We ran r2SCAN+rVV10 on a surface Ti atom (bonded to H and 8 Si; 0.1 Å above the adsorbate-free surface's top heavy atom) beside intact adsorbed SiH4 on clean C54-TiSi2(001) slab (θ = 0.64 nm⁻²) (remark: the thin slab distorts; the surface is metastable, as it has a lower form) and found that its Ti–H bond length is 1.93 Å, its distance from Ti to its nearest bonded Si neighbour is 2.59 Å and its length of the longest titanium–silicon bond is 2.83 Å.